Simulation summary

CaPu3Br8 in R-3m was studied in r²SCAN+rVV10, where its NN Ca–Br separation equals 2.90 Å and its NN Pu–Br separation equals 2.98 Å.

V4SiC2P in P-6m2 was studied in DFT (r2SCAN), where its formation enthalpy equals -0.7 eV/atom.

CsRb4H5 in Immm was studied in r²SCAN+rVV10, where its b-axis hole mass m_h,b equals 1.1 m₀, its hole mass along the a-axis equals 1.1 m₀ and its c-axis hole effective mass equals 1.2 m₀.

Within DFT (r2SCAN), Mg4HfAu5 in P4/mmm is found to have a density of states at the Fermi level with spin-orbit coupling of 0.35 per eV per atom.